{"compound": "Ruddlesden–Popper antiperovskite Li7O2Br3", "system": "neutral V(O), pure-element reservoirs, 24-atom supercell", "method": "LDA", "remark": "doubtful: it includes the strain energy of another functional's geometry", "E_form [eV]": 7.03}
{"compound": "Hf3TiMo2C4N2", "space_group": "C2", "method": "PBEsol", "DOS within ~0.4 eV of EF [states/eV per atom]": 0.358, "highest zone-center phonon frequency of the computed cell [cm^-1]": 682.6}